formula	symmetry	method	remark	mean electron effective mass [electron masses]
BaAs2Sb	C2/m	r2SCAN	-	0.33
CsGeSbI6	P312	PBEsol	-	0.52
BaSr5O6	P-62m	r2SCAN+D3(BJ)	-	0.73
LiZnSeCl	R3m	PBEsol	-	0.18
SnSiO4	C2221	PBEsol	-	0.55
LiBa2AgP2	P-6m2	LDA	-	0.42
SrCaO4	P2/c	LDA	-	1.10
MgZn4S4Se	Imm2	r2SCAN	-	0.20
CuAgSiSe3	P21	PBEsol	-	0.08
Cd5S4Se	I-4	r2SCAN	-	0.14
KMg4Sb3	R-3m	WC	doubtful	0.14
Sc2SnGeO7	Cm	PBEsol	-	0.51
Sb3GaSeS3Te2	Cm	rVV10	-	0.25
RbMg4SbBi2	P4/mmm	LDA	doubtful	0.35
BeHg2Te3	P3m1	AK13	-	0.08
Zn2SnGeAs4	I-4	HSE06	-	0.05
CsRb4I5	Immm	r2SCAN+D3(BJ)-ATM	-	0.35
Li2Al2Se3Te	C2	PBEsol	-	0.35
MgZn3Se3Te	Pmm2	r2SCAN	-	0.14
Cu2Al2S2TeSe	P1	WC	-	0.17
MgBeSi2As4	I-4	LDA	-	0.43
Ca2AlNbO6	Fm-3m	AM05	-	0.79
Sb2SnSe5	P1	LDA	-	0.68
NaICl6	R-3	r2SCAN-L	-	2.96
Rb2K3NaF6	C2	PBEsol	-	0.54
Mg2NBr	R-3m	PBEsol	-	0.19
Cs5AgO2Te	P4/mmm	PBEsol	-	0.49
MgAg2SiSe4	I-42m	rev-vdW-DF2	-	0.12
KHI2	I4/mcm	EV93	-	0.83
Ag5InF8	I-4	r2SCAN	-	0.42
Sr2HfSe4	I4/mmm	r2SCAN	doubtful	0.23
Y3CuZrS7	P63mc	r2SCAN+SOC	-	0.60